α-cristobalite SiO2(101) with 4.9 single silanols per nm², C atom (in a molecule with no bond to the surface; bonded to 3 H and Ga) of intact adsorbed GaMe, coverage 0.61 per nm²
functional: PBEsol ΔSCF on r²SCAN+rVV10 geometries
remark: not checked against measurements; at best metastable, as a reacted form is lower
core-level C 1s binding-energy shift (relative to C bonded to 3 H and Ga in gaseous GaMe): -0.70 eV

bare, unpassivated (-111) surface of the monoclinic polymorph of HfO2, C atom (in C2H6N; bonded to 3 H and N; one of 2 alike) of the adsorbed product of the step SiH(NMe2)3 → SiH(NMe2)2* + NMe2*, coverage 0.76 per nm²
functional: r²SCAN ΔSCF on r²SCAN+rVV10 geometries
remark: not checked against measurements; the product may have lower forms
C 1s binding energy shift with respect to C bound to 3 H and one N in gaseous tris(dimethylamino)silane: -1.10 eV
initial-state contribution to the C 1s core-level shift relative to C bonded to 3 H and N in gas-phase SiH(NMe2)3: 0.08 eV
final-state contribution to the C 1s core-level shift vs. C bonded to 3 H and N in gas-phase SiH(NMe2)3: -1.18 eV